compound & symmetry & method & E_f [eV/atom] \\
\hline
zinc metagermanate ilmenite & - & DFT (r2SCAN) & -1.8 \\
Li2PtH2 & Immm, orthorhombic & DFT (r2SCAN) & -0.6 \\
SmAuGe & P63mc, hexagonal & DFT-PBE & -0.8 \\
Ir5Pd2P3 & Cmcm, orthorhombic & DFT (r2SCAN) & -0.5 \\